* 27R-SiC (#160): r2SCAN meta-GGA bulk over shear modulus 1.12, longitudinal sound speed 12.4 km/s, transverse sound speed 7.93 km/s, mean sound speed 8.71 km/s, Debye temperature 1191 K, minimum lattice thermal conductivity 3.3 W/(m K) [experiment: SiC (phase not stated): longitudinal speed of sound = 12099 m/s (ceramic), transverse speed of sound = 7.43 km/s (ultrasonic), Debye temperature = 1200 K (298 K)]
* Ti4Ga2CO (#164): r2SCAN meta-GGA permittivity at 633 nm (ε1) -1.6, permittivity at 633 nm (ε2) 22
* AuSbF6 (#225): r2SCAN shifted to the HSE06 gap with spin–orbit coupling refractive index at long wavelengths 1.55, electronic permittivity 2.39, refractive index at 589 nm 1.65, onset of direct absorption at 1 per μm 1.87 eV, calculated onset above band gap 0.15 eV, onset of direct absorption at 10 per μm 4.41 eV
* SrEuH2I2 (P4mm): r2SCAN+rVV10 other spins edge below the valence band top 2.33 eV, other spins edge above the conduction band bottom 0.44 eV
* Ta2Co2Zn (#127): r2SCAN meta-GGA elastic constant (C11) 263 GPa, elastic constant (C12) 161 GPa, elastic constant (C13) 138 GPa, elastic constant (C33) 327 GPa, elastic constant (C44) 103 GPa, elastic constant (C66) 106 GPa
* Li4MnNbW2O12 (P1): HSE06 hybrid DFT calculated band gap 2.13 eV
* Ca8Mg2Ga (#12): r2SCAN meta-GGA magnetisation 0.013 T, spin polarisation at Fermi level -11 %
* SrAg3Au8 (#160): r2SCAN meta-GGA interband ε2 (3 eV) 7.7, interband ε2 (5 eV) 4.2
* Pd12Ag5Au (#12): r2SCAN meta-GGA formation energy -0.04 eV/atom
* NaSr3Gd(PO4)3F (P-3): r2SCAN meta-GGA formation energy -3.19 eV/atom
* LaScMgGa (#216): r2SCAN meta-GGA volume 24.4 Å³/atom
* Cs3SbS4 (#62): r2SCAN+rVV10 energy above hull 0.0 meV/atom, cohesive energy 3.31 eV/atom, density 3.77 g/cm³, formation energy with spin-orbit coupling -1.133 eV/atom
* CsGdO2 (#194): r2SCAN shifted to the HSE06 gap refractive index at 589 nm (across c) 2.00, refractive index at 589 nm (along c) 1.95
* Zr2IrAl3 (#194): r2SCAN meta-GGA formation energy -0.84 eV/atom
* BiRuS (#14): r2SCAN with spin–orbit coupling valence spin splitting 0.00 meV, valence spin splitting coefficient α 0.00 eV Å, conduction spin splitting 0.00 meV, conduction spin splitting coefficient α 0.00 eV Å
* ZrTiMoPt (#216): r2SCAN meta-GGA plasma frequency 3.40 eV, rms Fermi velocity 4.14 ×10⁵ m/s, resistivity times mean free path 18.7 ×10⁻¹⁶ Ω m²
* TlSe-type InGaSe2: r2SCAN+rVV10 unscreened plasma energy of free electrons 1.69 eV, least unscreened plasma energy over polarisations 1.34 eV, lowest plasmon 14.64 eV, sunlight absorbed by an opaque piece 68 %, daylight through a 10 nm film 54 %, width of hyperbolic range 0.00 eV
* Ta4NiAl (#124): r2SCAN meta-GGA states at the Fermi level 0.70 per eV per atom
* LiLa2FeO6 (R-3): r2SCAN+U largest spin moment within a sphere 2.65 μB
* CaMgBi2 (#129): r2SCAN+rVV10 width of hyperbolic range 1.23 eV, mean interband ε2 from 800 to 2500 nm 2.7
* C14H16AuS6 (#2): r2SCAN+rVV10 shear modulus 7.5 GPa, Young's modulus 19.2 GPa, Poisson ratio 0.28, density 2.30 g/cm³, hydrostatic bulk modulus 13.1 GPa, universal anisotropy index 5.3
* Zr3Rh9Sn3Si2 (#189): r2SCAN meta-GGA field gradient Vzz (Zr) 3.06 ×10²¹ V/m², field gradient's asymmetry (Zr) 0.33, quadrupole coupling size (Zr) 13.0 MHz, highest NQR line (Zr) 3.82 MHz, field gradient Vzz (Sn) -3.12 ×10²¹ V/m², field gradient's asymmetry (Sn) 0.82
* K3NbO(HF2)F5 (#15): r2SCAN meta-GGA quadrupole coupling size (O) 3.37 MHz, highest NQR line (O) 1.01 MHz, field gradient Vzz (H) 0.79 ×10²¹ V/m², field gradient's asymmetry (H) 0.32, quadrupole coupling size (H) 0.055 MHz, highest NQR line (H) 0.045 MHz
* LaNiCu2Zn (#44): r2SCAN meta-GGA bulk modulus 94 GPa